Task: estimate the RPBE//rev-vdW-DF2 result for the reaction Hf(CH3O)(CH3)* → Hf(CH3O)* + CH3* on Si-terminated HfSi(210) (axes b < c < a).
Answer: activation barrier from the adsorbed reactant 1.55 eV

Task: estimate the r2SCAN+rVV10 result for a supported Al_6 cluster on bare RuAl(110) (lowest-energy isomer identified, without surface reaction) (remark: this method missed its lab check; a larger cell may hold a lower, longer shape; the program warned about an electronic state; the slab's magnetism may be an artefact).
Answer: binding energy per atom against isolated adatoms (positive if bound) 0.03 eV, energy to detach one atom as an isolated adatom 0.09 eV, energy per atom relative to the bulk metal -0.83 eV, binding energy per atom against free atoms (positive if bound) 4.56 eV, energy to split into adsorbed clusters of 4 and 2 atoms 0.23 eV and energy to split into adsorbed clusters of 3 and 3 atoms -0.08 eV

Q: What does rev-vdW-DF2 give for SiH2Cl2(ads) → SiHCl2(ads) + H(ads) on Si-terminated IrSi(011), axes b < a < c, at an Ir precoverage of 19.1 nm⁻² (1.57 nm² surface supercell) (remark: this method missed its lab check on clean surfaces' barriers; the saddle is mainly another motion than the bond's breaking)?
A: The energy of the transition state relative to the gas-phase reactant is -0.64 eV.

Task: estimate the r²SCAN result for an O atom (bonded to 2 In and 1 Ga; 3.45 Å from the defect) at an O vacancy (charge 0; the missing O was bonded to 1 In and 2 Ga; nearest metals Ga at 1.6 Å, In at 1.7 Å, Ga at 2.2 Å, Zn at 2.9 Å and In at 3.1 Å) in amorphous In-Ga-Zn oxide (In:Ga:Zn = 2:3:1) (remark: not checked against measurements; a learned potential made the glass; with the core hole its sign may differ).
Answer: initial-state O 1s binding-energy shift (relative to its element's mean in the defect-free film) -0.01 eV and initial-state O 1s binding-energy shift (relative to the same atom without the defect) -0.16 eV

Q: What does r2SCAN molecular dynamics give for one impact of a neutral 25 eV Ar atom on fluorinated monoclinic HfO2(-111) with 18.3 F per nm², after 2.3 exchanges per nm² of O for 2 F (normal impact, in-plane distance from the aim point 1.32 Å for F (height 1.0 Å) and 0.56 Å for Hf (depth 0.5 Å), sample at 0 K, depths referenced to the topmost host atom, negative outward) (remark: the total energy wasn't well conserved; one trajectory, not a mean)?
A: The kinetic energy of the slab (at 532.6 fs) is 4.42 eV.

Q: What does r2SCAN+rVV10 give for silicon-doped 2H-WS2 (P63/mmc) at a doping level of 7.7×10²⁰ atoms/cm³ (2.08% S-site substitution) (bulk layered material, dopants in the neutral charge state, periodically repeated, pristine-host r2SCAN+rVV10 cell parameters, 3m point symmetry at the dopant site) (remark: not checked against measurements)?
A: The mean nearest-neighbor distance of Si is 2.423 Å, the displacement of Si from the lattice site is 0.01 Å and the mean nearest-neighbor distance of the replaced atom in the undoped host is 2.409 Å.

Q: What does r²SCAN give for the point defect Re_Si in Si2CN4 (Aea2) (remark: the spin is unsure)?
A: The local moment on the Re atom (charge +1, in its PAW sphere) is 1.46 μB, the local moment on the Re atom (charge 0, in its PAW sphere) is 0.74 μB and the local moment on the Re atom (charge -2, in its PAW sphere) is 0.76 μB.

Q: What does DD-RSH-CAM give for the point defect F_Te in BiSbTe3 (P2/m) (ordered alloy, 1e Wyckoff site, mixed Sb2Bi4 coordination shell, average bond length 3.23 Å) (remark: a charge may not be stable; a further charge may be stable; this method missed its lab check)?
A: The highest stable charge is 1 e and the lowest stable charge is -1 e.

Q: What does RPBE give for Ni at the Σ9 (114)[1-10] symmetric tilt grain boundary in fcc Rh (0.82 solute atoms per nm²) (remark: the same calculation in r2SCAN missed its lab check)?
A: The segregation energy from its most stable site in bulk Rh (negative if bound) (most stable site) is -0.21 eV.

Q: What does ωB97X-D3(BJ) give for the gas-phase protolysis W(CH3O)Cl4 + CH3OH → W(CH3O)2Cl3 + HCl?
A: The activation entropy at 298 K and 1 bar (from separated reactants, doublet path) is -177.7 J/(mol K) and the zero-point contribution to the activation enthalpy (from separated reactants, doublet path) is -7.0 kJ/mol.

Q: What does r²SCAN give for the point defect Ag_Ti in TiSi (Pnma) (Δμi ≤ 0 and vacancy E_f ≥ 0 as the only bounds on the rich limits, no limits from other compounds) (remark: not checked against measurements)?
A: The solution energy (Ti-rich, Ag from bulk Ag) is 3.60 eV and the solution energy (Si-rich, Ag from bulk Ag) is 1.99 eV.

Task: estimate the r2SCAN on HSE06 geometries result for the Zn_Al–V_O complex in sapphire (Al2O3) (charge 0, spin 1/2, about C1 symmetry, nucleus: Al with 5 O at 1.79 to 1.98 Å, 2.79 Å from the atom with the most spin).
Answer: quadrupole coupling eQVzz/h of ²⁷Al 5.66 MHz and net spin on the atom (in its Voronoi cell) 0.079 electrons

Q: What does r2SCAN on HSE06 geometries give for the point defect Ni_Si in sinoite (Si2N2O) (charge 0, spin 2, about C1 symmetry, nucleus: O with 1 Si at 1.60 Å and 1 Ni at 1.77 Å, 1.77 Å from the atom with the most spin)?
A: The quadrupole coupling eQVzz/h of ¹⁷O is -3.61 MHz and the net spin on the atom (in its Voronoi cell) is 0.253 electrons.

Q: What does RPBE on rescaled rev-vdW-DF2 geometries give for interstitial nitrogen just below the molybdenum (100) surface (N coverage of 1.3 atoms/nm², most favorable site at most 2.15 Å beneath the surface) (remark: the same calculation in rev-vdW-DF2 missed its lab check on pure metals; run without spin, though it may be magnetic)?
A: The absorption energy (N taken from gaseous NH3 minus 3/2 H2, negative if exothermic) is 1.02 eV.

Task: estimate the HSE06 ΔSCF on r2SCAN geometries result for the metal atom (of those within 4 Å) whose 1s level changes most at interstitial H (charge +1) in amorphous Ga2O3 (a-Ga2O3) (remark: not checked against measurements; a learned potential made the glass; without the cell's charged background, about 0.2 eV higher per unit of positive charge; some sites include a lasting rearrangement of the glass).
Answer: core-level Ga 2p binding-energy shift (relative to its element's mean in the defect-free film, mean over 31 sites where that is Ga) 0.28 eV, core-level Ga 2p binding-energy shift (relative to its element's mean in the defect-free film, lowest of 31 sites where that is Ga) -0.49 eV, core-level Ga 2p binding-energy shift (relative to its element's mean in the defect-free film, highest of 31 sites where that is Ga) 0.81 eV, core-level Ga 2p binding-energy shift (relative to its element's mean in the defect-free film, mean over the 14 sites where it's bonded to 4 O) 0.41 eV, core-level Ga 2p binding-energy shift (relative to its element's mean in the defect-free film, mean over the 14 sites where it's bonded to 5 O) 0.23 eV and core-level Ga 2p binding-energy shift (relative to its element's mean in the defect-free film, mean over the 3 sites where it's bonded to 6 O) -0.12 eV

Task: estimate the rev-vdW-DF2 result for an ordered monolayer of the amine C8H19N (R-NH2 → RNH2*, R = octyl) on clean tetragonal W2N(001) with the β-Mo2N structure (3.64 molecules/nm², 2 per cell) (remark: this kind of calculation missed its lab check; such changes were mostly too negative).
Answer: change in work function on coating -2.23 eV

Task: estimate the r²SCAN result for NiAl3 (Pnma) (cementite-type structure, axes c < a < b, in tension along [100], other stresses relaxed).
Answer: transverse strain (perpendicular to the load and to [010], at 1% tensile strain) -0.3 %, transverse strain (perpendicular to the load and to [010], at 2.5% tensile strain) -0.7 %, transverse strain (perpendicular to the load and to [010], at 5% tensile strain) -1.4 %, transverse strain (perpendicular to the load and to [010], at 7.5% tensile strain) -2.1 %, transverse strain (perpendicular to the load and to [010], at 10% tensile strain) -3.0 % and transverse strain (perpendicular to the load and to [010], at 12.5% tensile strain) -4.0 %

Q: What does r²SCAN give for Na solute in ZrSi2 (Cmcm) (Δμi ≤ 0 and vacancy E_f ≥ 0 as the only bounds on the rich limits, no limits from other compounds) (remark: this method missed its lab check)?
A: The equilibrium activation energy of diffusion by Si vacancies, from its most stable site (Zr-rich) is 1.29 eV and the equilibrium activation energy of diffusion by Si vacancies, from its most stable site (Si-rich) is 2.49 eV.

Task: estimate the ωB97X-D3(BJ) result for the reactant complex of the gas-phase protolysis Ti(N(CH3)2)2Cl2 + CH3OH → Ti(N(CH3)2)2(CH3O)Cl + HCl (calculated as a singlet).
Answer: Ti-Cl distance (bond that the reaction breaks) 2.30 Å, Ti-Cl Mayer bond order (bond that the reaction breaks) 0.94, H-O distance (bond that the reaction breaks) 0.97 Å, H-O Mayer bond order (bond that the reaction breaks) 0.93, Ti-O distance (bond that the reaction forms) 2.33 Å and Ti-O Mayer bond order (bond that the reaction forms) 0.26

Q: What does ωB97X-D3(BJ) give for the reactant adduct of the vapor-phase abstraction step CoCl2 + SiCl3 → CoCl + SiCl4 (spin triplet)?
A: The entropy at 298 K and 1 bar relative to the separated reactants is -157.7 J/(mol K), the Co-Si distance (additional bond between the two reactants) is 2.32 Å, the Co-Si Mayer bond order (additional bond between the two reactants) is 0.72, the total Hirshfeld charge on the first reactant's atoms is -0.12 e and the net spin population on the first reactant's atoms is 2.24.

Q: What does LAK on r2SCAN geometries give for an O atom (bonded to 3 Ga; 3.70 Å from the defect) at an O vacancy (charge 0; the missing O was bonded to 3 Ga; nearest metals Ga at 1.2 Å, Ga at 1.7 Å, Ga at 2.6 Å, Ga at 3.1 Å and Ga at 3.1 Å) in a-Ga-Zn-O (cation ratio Ga:Zn = 5:1) (remark: such values missed their lab check; a learned potential made the glass; includes a lasting rearrangement of the glass)?
A: The quadrupole coupling C_Q of ¹⁷O is 4.16 MHz.

Q: What does RPBE//rev-vdW-DF2 give for SiH2OC(CH3)(CHC(CH3)(O)) adsorbed on Ru(10-11) (remark: the same calculation in rev-vdW-DF2 missed its lab check; some starts fell apart, so it may be short-lived)?
A: The formation energy (against CH4(g), H2O(g), SiH4(g) and H2(g)) is 4.69 eV.

Q: What does harmonic transition-state theory on optB88-vdW//rev-vdW-DF2 give for the reaction Hf(CH3O)(MeCp)2(NH)* → Hf(MeCp)2(NH)* + CH3O* on Hf/N-terminated HfN(100) (remark: the same calculation in rev-vdW-DF2 missed its lab check on barriers; an adsorbate's ring lies on the surface, and has nearly left its metal; the barrier may be too low, as DFT didn't follow the whole path)?
A: The log10 of the backward rate constant in s⁻¹ (300 °C, per site at unit coverages) is -2.8.

Q: What does RPBE//rev-vdW-DF2 give for SiH3CH3* → CH3* + SiH3* on Cl-precovered (6.9 nm⁻²) Ni/Si-terminated NiSi(111) (1.16 nm² surface supercell) (remark: the barrier may be too high, as the path starts above the reactants' lowest state; the saddle has no imaginary mode on a rigid slab; the layer rearranges into a higher form than its reference, and a lower one may exist)?
A: The energy of the transition state relative to the gas-phase reactant is 2.96 eV.

Task: estimate the HSE06 on r2SCAN geometries result for a Zn atom (bonded to 4 O at 1.91 to 2.09 Å) in a-Ga-Zn-O (cation ratio Ga:Zn = 1:1) (sample 3, generated by quenching, no defect introduced) (remark: such values missed their lab check; a learned potential made the glass; the sign means little, as η is near 1).
Answer: quadrupole coupling C_Q of ⁶⁷Zn -23.8 MHz

Task: estimate the DD-PBE0 on HSE06 geometries result for the Zn_Al–V_Al complex in AlN (charge 0, spin 1, about Cs symmetry, nucleus: Al with 4 N at 1.84 to 1.89 Å, 1.89 Å from the atom with the most spin, mean of 2 alike) (remark: the ground state is unsure; may be spin-contaminated).
Answer: quadrupole coupling eQVzz/h of ²⁷Al 4.61 MHz and net spin on the atom (in its Voronoi cell) 0.001 electrons

Task: estimate the r2SCAN-D4//ωB97X-D3(BJ) result for the gas-phase ligand exchange Ti(N(CH3)2)2Cl2 + SiH3N(CH3)2 → Ti(N(CH3)2)3Cl + SiH3Cl (remark: not checked against measurements).
Answer: activation enthalpy at 298 K (from separated reactants, singlet path) 55.8 kJ/mol

Task: estimate the G₀W₀@r2SCAN + r2SCAN+rVV10 relaxation energies result for the point defect Ir_Cd in greenockite (CdS) (remark: spin-orbit coupling matters here, and is left out; less sure for a partly filled d or f shell; a charge may not be stable; an unsure finite-size correction; not converged with the cell's size; not checked against measurements).
Answer: transition level above valence band (+3/+2) 0.13 eV

Q: What does r²SCAN give for GaP (F-43m) with O replacing 1.56% of the P atoms (3.9×10²⁰ cm⁻³) (non-SOC calculation, ordered array of neutral impurities, host at its undoped r2SCAN lattice constants) (remark: not checked against measurements)?
A: The calculated change in the band gap on doping (between the host-like band edges) is 0.061 eV.

Q: What does LAK with a full core hole on r2SCAN geometries give for an O atom (neighbours Ga at 1.84 Å (which has 4 O), Zn at 1.98 Å (4 O), Zn at 1.99 Å (4 O), In at 2.28 Å (6 O)) in reduced-density amorphous InGaZnO4 (ρ = 5.53 g cm⁻³) (quenched structure 8, no defects, broadening of 1 eV, energy axis shifted so the ZnO peak matches experiment) (remark: not checked against measurements; a learned potential made the glass)?
A: The peak cross-section of the O K-edge absorption (1st of 3 peaks) is 1.11 Mb, the peak cross-section of the O K-edge absorption (2nd of 3 peaks) is 1.00 Mb and the peak cross-section of the O K-edge absorption (3rd of 3 peaks) is 0.35 Mb.

Task: estimate the HSE06 on r2SCAN geometries result for an O atom (bonded to 2 Ga and 1 Zn; 2.78 Å from the defect) at an O vacancy holding one H (charge +1; as H on metal; the missing O was bonded to 2 Ga and 2 Zn; nearest metals Ga at 1.7 Å, Ga at 2.2 Å, Zn at 2.5 Å, Zn at 2.5 Å and Zn at 2.9 Å) in a-Ga-Zn-O (cation ratio Ga:Zn = 2:1) (remark: such values missed their lab check; a learned potential made the glass).
Answer: quadrupole coupling C_Q of ¹⁷O 6.57 MHz

Q: What does r2SCAN+rVV10 give for the reaction Ga(CH3)2* → GaCH3* + CH3* (decomposition of an adsorbed fragment; the group's CH3 moves to a surface Ga atom that is bonded to its site, and its Ga atom bonds to a surface Ga atom that is bonded to its site) at two bonded surface atoms (Ga-CH3 and P-Ga(CH3)2) on otherwise clean GaP(110) (1.25 nm² cell)?
A: The zero-point correction to the activation barrier is -0.01 eV and the zero-point correction to the reaction energy is 0.01 eV.